{"compound": "Ga4Al3As7", "space_group": "C2, no. 5", "system": "C2 order with 48% unlike pairs", "method": "LDA", "total energy with respect to the C2 configuration with 62% unlike-atom pairs [meV atom⁻¹]": -0.804}